{"compound": "a 5-atom Nb cluster on Ir(111)", "system": "unreacted with the surface", "method": "DFT-PBEsol", "remark": "the same calculation in r2SCAN+rVV10 missed its lab check", "energy of the heaped or upright form relative to the flat-lying form [eV]": 1.08}
{"compound": "amorphous In-Ga-Zn oxide (In:Ga:Zn = 2:1:1)", "system": "O atom (bonded to 3 In and 1 Zn; 2.52 Å from the defect) at interstitial H (charge +1; as a hydroxyl; nearest metals Zn at 2.5 Å, In at 2.5 Å, Ga at 2.7 Å, In at 2.7 Å and In at 2.9 Å)", "method": "DFT (r2SCAN)", "remark": "not checked against measurements; a learned potential made the glass; includes a lasting rearrangement of the glass; without the cell's charged background, about 0.2 eV higher per unit of positive charge; with the core hole its sign may differ", "initial-state O 1s binding energy relative to the average for oxygen in the defect-free film [eV]": -0.08, "change in the atom's initial-state O 1s binding energy on introducing the defect [eV]": 0.31}
{"compound": "θ-Al2O3", "space_group": "C2/m", "system": "K migration by the interstitial mechanism, path: the lowest for long-range travel along one line, charge +1", "method": "DFT (r2SCAN)", "remark": "a rival form or path lies close; not checked against measurements", "Em(ΔV/V0 = -1.5%, hydrostatic strain) [eV]": 0.790, "Em(ΔV/V0 = +1.5%, hydrostatic strain) [eV]": 0.709, "Em at -2% biaxial (001) in-plane strain [eV]": 1.543, "Em at +2% biaxial (001) in-plane strain [eV]": 0.087, "diffusion barrier under uniaxial [100] loading, strain -1% [eV]": 0.872, "diffusion barrier under uniaxial [100] loading, strain +1% [eV]": 0.621}
{"compound": "the second transition state in the aqueous cleavage of the Mo-O bond of MoO2(OH)-OMoO2OH (a cluster model of MoO3) by F⁻", "system": "1 further explicit water, etchant at 1 mol/L, a path on which the metal first binds the new group; at this point: Mo-O breaks and 2 H transfers", "method": "B3LYP-D4/C-PCM", "Mo(central)–O(leaving) bond length [Å]": 2.505, "magnitude of the imaginary wavenumber [cm⁻¹]": 661}
{"compound": "Al2O3 on GaN(0001)", "system": "Ga atom (bonded to 2 O at 1.90 to 2.04 Å and 2 N at 1.92 to 1.93 Å; bonded to the added O; 0.8 Å into the GaN from the interface at the Ga face (0001) of GaN) at an N vacancy with added O (charge +1; 1.5 Å into the GaN from the interface at the Ga face (0001) of GaN) in a stack", "method": "HSE06 ΔSCF", "remark": "atoms' shifts narrowly missed their lab check; one small model of the interface; the glass has partly ordered", "Ga 2p core-level shift relative to the same atom in the defect-free structure [eV]": 0.93}
{"compound": "GaN(0001), with three F for every four top Ga atoms", "system": "ligand transfer F* + Hacac → acac* + HF, which hands acac to a top Ga atom (originally bonded to 3 N and 3 F), 1.40 nm² cell", "method": "r2SCAN+rVV10", "remark": "not checked against measurements; the polar slab has an unscreened field", "energy of the most strongly bound state found relative to the separated reactants [eV]": -3.17}
{"compound": "H interstitial near the Si(111) interface with Si3N4", "system": "2.4 Å into the Si from interface 2, bonded to 1 Si at charge +1, bonded to 1 Si at charge -1, Fermi level at the VBM of Si, against H2 molecules", "method": "hybrid DFT (HSE06)", "remark": "one site in one model; not checked against measurements", "formation energy (q = +1) [eV]": -0.48, "formation energy (q = 0) [eV]": 1.26, "formation energy (q = -1) [eV]": 2.27}
{"compound": "amorphous Ga-Zn oxide (Ga:Zn = 5:1)", "system": "Ga atom (bonded to 4 O; to 5 O without the defect; 2.37 Å from the defect) at an O vacancy with one H 3.9 Å away (charge +1; as H on metal; the missing O was bonded to 3 Ga; the metals nearest to the vacant site are Ga at 1.8 Å, Ga at 2.1 Å, Ga at 2.4 Å, Ga at 2.9 Å and Ga at 3.2 Å)", "method": "LAK on r2SCAN geometries", "remark": "such values missed their lab check; a learned potential made the glass", "⁷¹Ga quadrupolar coupling constant C_Q [MHz]": 11.6}
{"compound": "gaseous SiF2(NMe2)", "system": "name: (dimethylamido)difluorosilicon", "method": "binary-encounter-Bethe (BEB) theory on G0W0 levels//ωB97X-D3(BJ)", "remark": "not checked against measurements", "kiz (Maxwellian, Te = 2 eV) [m³/s]": 2.8e-16, "kiz (Maxwellian, Te = 3 eV) [m³/s]": 2.1e-15, "kiz (Maxwellian, Te = 5 eV) [m³/s]": 1.4e-14, "kiz (Maxwellian, Te = 10 eV) [m³/s]": 7.7e-14}
{"compound": "water-induced Ge–Si bond scission in aqueous Ge(SiH3)(OH)2-SiH3 (a molecular model of SiGe)", "system": "1 further explicit water, in pure water, direct path with no adduct", "method": "B3LYP-D4/C-PCM", "remark": "this method missed its lab check; ωB97M-V's barriers for Ge and SiGe are far above those from measured etch rates", "Gibbs free energy increase at 25 °C between the two points that define the ωB97M-V barrier [kJ mol⁻¹]": 181.0}
{"compound": "bare Ti(0001)", "system": "reaction ZnEt2 → ZnEt* + Et* (dissociative adsorption), 1.19 nm² cell", "method": "transition-state theory on r2SCAN+rVV10", "remark": "this method missed its lab check on barriers; may bind too weakly, as it quenches the slab's magnetism in r2SCAN+rVV10; r2SCAN+rVV10's magnetism here may be an artefact", "log10 k (s⁻¹) for barrier crossing from the adsorbed state, 100 °C": 7.2, "log10 k (s⁻¹) for barrier crossing from the adsorbed state, 200 °C": 8.7, "log10 k (s⁻¹) for barrier crossing from the adsorbed state, 300 °C": 9.6, "log10 k (s⁻¹) for barrier crossing from the adsorbed state, 400 °C": 10.3}
{"compound": "amorphous indium tin oxide (In:Sn = 9:1 in atomic ratio) with interstitial hydrogen", "system": "153-atom sample no. 6", "method": "r2SCAN + transition-state theory", "remark": "a learned potential made the glass; the activation energy is too high, to judge by measurements on In-Ga-Zn oxides", "log10 diffusion coefficient (cm²/s) of the defect with charge +1 at T = 100 °C": -19.5, "log10 diffusion coefficient (cm²/s) of the defect with charge +1 at T = 200 °C": -15.8, "log10 diffusion coefficient (cm²/s) of the defect with charge +1 at T = 300 °C": -13.3, "log10 diffusion coefficient (cm²/s) of the defect with charge +1 at T = 400 °C": -11.6}
{"compound": "SiH2Cl2 adsorbed on Si-terminated TaSi2(10-12) precovered with 6.5 I per nm²", "system": "1.53 nm² cell", "method": "optB88-vdW//rev-vdW-DF2", "remark": "the same calculation in rev-vdW-DF2 missed its lab check on clean surfaces; the surface itself rearranges; an adsorbed state may be short-lived; it may split as it lands; the search may have missed a lower arrangement of the layer", "adsorption energy ΔE_ads (exothermic negative) [eV]": -0.42}
{"compound": "SiO2 on Si3N4", "system": "O atom (bonded to 2 Si at 1.61 to 1.62 Å with an angle of 130°; 4.6 Å from the defect's centre; 1.6 Å into the amorphous SiO2 from the interface) at an O vacancy (charge 0; 0.2 Å into the amorphous SiO2 from the interface) in a stack", "method": "r2SCAN ΔSCF on HSE06 geometries", "remark": "atoms' shifts narrowly missed their lab check; one small model of the interface", "O 1s core-level shift relative to the same atom in the defect-free structure [eV]": -0.07}
{"compound": "amorphous indium gallium zinc oxide with an atomic ratio of In:Ga:Zn = 1:3:2", "system": "O atom (bonded to 1 In, 1 Ga and 2 Zn; 2.93 Å from the defect) at an O vacancy with one H 2.1 Å away (charge -1; as H on metal; the missing O was bonded to 1 In, 1 Ga and 1 Zn; the metals nearest to the vacant site are Zn at 1.5 Å, Ga at 1.6 Å, In at 2.4 Å, Ga at 3.1 Å and Zn at 3.3 Å)", "method": "DFT (r2SCAN)", "remark": "such values missed their lab check; a learned potential made the glass; the structure isn't a minimum in HSE06; metals trap two of the electrons, and in HSE06 such forms are almost never as stable as charge +1", "nuclear quadrupole coupling constant C_Q of ¹⁷O [MHz]": -2.27, "asymmetry ηQ of the quadrupole coupling tensor": 0.67}
{"compound": "Ge(100)-(2×1) + 1 H per dimer atom + 3.1 O/nm²", "system": "reaction O(g) → O(surface), 1.28 nm² cell", "method": "HSE06//r2SCAN+rVV10", "remark": "r2SCAN+rVV10 missed its lab check on metals; a rebuilt layer, which a real surface needn't reach", "average ΔE of reaction over the coverage range from zero to the present coverage [eV]": -5.28}
{"compound": "the reaction HCN* → CH* + N* on Al-terminated Ni2Al3(10-11)", "method": "rev-vdW-DF2", "remark": "this method missed its lab check", "activation barrier relative to the adsorbed reactant [eV]": 1.39, "transition-state energy relative to the gas-phase reactant [eV]": -1.08}
{"compound": "gas-phase reaction Si(CH3)3(OCH3) + SiCl(OSiH3)3 → SiCl(CH3)3 + Si(OCH3)(OSiH3)3", "system": "second reactant: a molecular model of a chloride; surface modeled: silica", "method": "transition-state theory with Eckart tunneling on r2SCAN-D4//ωB97X-D3(BJ)", "remark": "not checked against measurements; part of the path wasn't followed, so the barrier may be higher; a lower saddle may exist", "log10 k at 100 °C (high-pressure limit, k in cm³ molecule⁻¹ s⁻¹)": -31.8, "log10 k at 200 °C (high-pressure limit, k in cm³ molecule⁻¹ s⁻¹)": -28.7, "log10 k at 300 °C (high-pressure limit, k in cm³ molecule⁻¹ s⁻¹)": -26.6, "log10 k at 400 °C (high-pressure limit, k in cm³ molecule⁻¹ s⁻¹)": -25.1}
{"compound": "Ga-Zn-O in the amorphous phase (Ga:Zn at. ratio 1:2)", "system": "Zn atom (with a share of the trapped electrons; neighbours O at 1.98, 2.10 and 2.16 Å; nearest metal Zn at 2.37 Å; 3.68 Å from the defect) at interstitial H (charge -1; as a hydroxyl; nearest metals Ga at 2.3 Å, Zn at 2.4 Å, Ga at 2.6 Å, Ga at 2.7 Å and Zn at 2.8 Å)", "method": "DFT (r2SCAN)", "remark": "a learned potential made the glass; it may ionize in a larger cell; metals trap two of the electrons, and in HSE06 such forms are almost never as stable as charge +1", "s-electron gain inside the atomic sphere vs. the same atom with no defect": 0.10}
{"compound": "the gas-phase silylation Rh(acac)(cod) + SiHCl3 → Rh(SiCl3)(cod) + Hacac", "system": "Hacac: acetylacetone (enol), acac: acetylacetonate, cod: 1,5-cyclooctadiene", "method": "transition-state theory with Eckart tunneling on PBE0-D3(BJ)//ωB97X-D3(BJ)", "remark": "not checked against measurements", "log10 k at 100 °C (high-pressure limit, k in cm³ molecule⁻¹ s⁻¹)": -23.1, "log10 k at 200 °C (high-pressure limit, k in cm³ molecule⁻¹ s⁻¹)": -21.3, "log10 k at 300 °C (high-pressure limit, k in cm³ molecule⁻¹ s⁻¹)": -20.2, "log10 k at 400 °C (high-pressure limit, k in cm³ molecule⁻¹ s⁻¹)": -19.3}
{"compound": "homogeneous gas-phase protolytic reaction between SiBr2F2 and HF producing SiBrF3 and HBr", "method": "ωB97M-V//ωB97X-D3(BJ)", "Eckart tunneling correction factor for the highest transition state at 100 °C": 1.1, "Eckart tunneling correction factor for the highest transition state at 200 °C": 1, "Eckart tunneling correction factor for the highest transition state at 300 °C": 1, "Eckart tunneling correction factor for the highest transition state at 400 °C": 1}
{"compound": "the reaction MoO2Cl2* → MoO2Cl* + Cl* on Si-terminated tetragonal MoSi2(112) precovered with 4.8 Cl per nm²", "system": "1.24 nm² cell", "method": "RPBE//rev-vdW-DF2", "remark": "the surface itself rearranges; the layer rearranges into a higher form than its reference, and a lower one may exist; no saddle, as the path falls straight to the products; the reactant is unbound in this method, so this means little; the top lies below the separated reactants or products", "energy of the highest point on the proposed path relative to the adsorbed reactant [eV]": -0.08}
{"compound": "SiO2 on 4H-SiC(1-100)", "system": "C atom (bonded to 1 H at 1.09 Å and 3 Si at 1.88 Å; bonded to the added H; 4.0 Å into the 4H-SiC from the interface) at interstitial H (charge +1; 2.9 Å into the 4H-SiC from the interface) in a stack", "method": "HSE06 ΔSCF", "remark": "atoms' shifts narrowly missed their lab check; one small model of the interface", "C 1s core-level shift relative to the same atom in the defect-free structure [eV]": 0.89}
{"compound": "CH2CH(CH2)N* → CH2CHCH2* + N* on the Al-terminated NiAl(100) surface", "method": "rev-vdW-DF2", "C–N distance in the transition state, breaking bond [Å]": 2.24, "ν_imag of the transition state (magnitude, slab frozen) [cm⁻¹]": 191, "q_Bader(ads) at the TS [e]": -2.87, "ZPE correction to the forward barrier [eV]": -0.06}
{"compound": "niobium monoarsenide", "space_group": "No. 109", "system": "suspended (112)-oriented film, 1.13 nm in thickness,, 10 atomic layers, unlike faces with the top one Nb-terminated, with 3.2 O atoms/nm² adsorbed in an ordered layer on the top face, 300 K, current along [1-10]", "method": "DFT (r2SCAN)", "remark": "not checked against measurements; magnetic here, unlike the bulk, perhaps spuriously; functionals differ widely on its moments; very sensitive to the Fermi level", "width-normalized ballistic conductance [G₀/nm]": 0.383, "ballistic conductance per unit cross-sectional area [×10¹⁵ S/m²]": 0.0262, "(G_bal/A)/(G_bal/A)_bulk": 0.466, "σ/σ_bulk in the constant relaxation time approximation with τ = τ_bulk": 0.134, "relative contribution of the majority spin channel to the total ballistic conductance [%]": 75, "ballistic conductance normalised by that of the bare film for the same transport direction": 0.538}
{"compound": "N_3≡Si configuration, Si substituting for the dangling-bond Ga, near the interface of SiO2 on the polar Al0.25Ga0.75N faces", "system": "0.5 Å into the Al0.25Ga0.75N from interface 1, the metal face, (0001), of Al0.25Ga0.75N against SiO2", "method": "HISS", "remark": "one site in one model; the same calculation in HSE06 missed its lab check", "defect transition level (+1/0) above EV of Al0.25Ga0.75N [eV]": 3.49}
{"compound": "bare monoclinic HfO2(001)", "system": "etch step PF3(g) → F (on 2 Hf) + PF2 (on 1 Hf and 1 O), with the surface's Hf-O parted (PF3 breaking its P-F bond), 1.06 nm² cell", "method": "r2SCAN+rVV10", "remark": "the surface is metastable, as it has a lower form", "fluorine-phosphorus distance in the transition-state geometry, for the bond that breaks [Å]": 1.86, "lower bound on the magnitude of the transition-state imaginary frequency [cm⁻¹]": 71}
{"compound": "inward diffusion of N at the Co/Si-terminated CoSi(100) surface", "system": "the most weakly bound atom of an adsorbed layer of 5.1 N atoms/nm² (4 per cell), with the others left on the surface, from its most stable site up to 2.15 Å deep to that 2.15 to 4.3 Å deep", "method": "BEEF-vdW + harmonic transition-state theory on rescaled rev-vdW-DF2 geometries and vibrations", "remark": "not checked against measurements; magnetic, but relaxed without spin; the saddle leads to a state with another adatom moved", "log₁₀ rate constant (s⁻¹) at 200 °C": -13.2, "log₁₀ rate constant (s⁻¹) at 300 °C": -8.6, "log₁₀ rate constant (s⁻¹) at 400 °C": -5.4}
{"compound": "hexagonal boron nitride", "system": "O_N–O_N pair, at the measured lattice, charge -1, spin 1/2, about C1 symmetry, nucleus: B with 2 N at 1.45 to 1.48 Å and 1 B at 1.63 Å, 1.63 Å from the atom with the most spin", "method": "r2SCAN on HSE06 geometries", "remark": "in a test radical the isotropic part was over 25% off the all-electron value", "a_iso(¹¹B) [MHz]": 16.0, "dipolar hyperfine coupling T of ¹¹B (A∥ = a_iso + 2T) [MHz]": 17.5}
{"compound": "pristine Mo(110)", "system": "gain peak (mostly the antisymmetric deformation of CH3 bonded to C) in the infrared difference spectrum (after less before, reacting groups only, field normal to the surface, 20 cm-1 line width) of the step AlMe2(OiPr) → AlMe(OiPr)* + Me*, 1.1 nm² cell", "method": "r2SCAN+rVV10", "remark": "not checked against measurements; the product may have lower forms", "IR intensity gain per cell, expressed as a single line of equal peak height [km/mol]": 5.8}
{"compound": "hexagonal La2O3", "space_group": "P-3m1", "system": "F on O's site next to Sr on La's site, charge +1, spin 1/2, on the O site with 6 La at a mean 2.73 Å, about C1 symmetry", "method": "r2SCAN on HSE06 geometries", "remark": "a lower, rearranged state exists", "total net spin on fluorine atoms [electrons]": 0.00, "total net spin on lanthanum atoms [electrons]": -0.02, "total net spin on oxygen atoms [electrons]": 1.02, "total net spin on strontium atoms [electrons]": 0.00}
{"compound": "amorphous indium gallium zinc oxide with an atomic ratio of In:Ga:Zn = 3:2:1", "system": "O atom (bonded to 1 In, 1 Ga and 1 Zn; 3.22 Å from the defect) at interstitial H (charge -1; as a hydroxyl; nearest metals Ga at 2.4 Å, In at 2.7 Å, Ga at 2.8 Å, Ga at 3.0 Å and Ga at 3.0 Å)", "method": "HSE06 on r2SCAN geometries", "remark": "such values missed their lab check; a learned potential made the glass; metals trap two of the electrons, and in HSE06 such forms are almost never as stable as charge +1", "nuclear quadrupole coupling constant C_Q of ¹⁷O [MHz]": 5.32}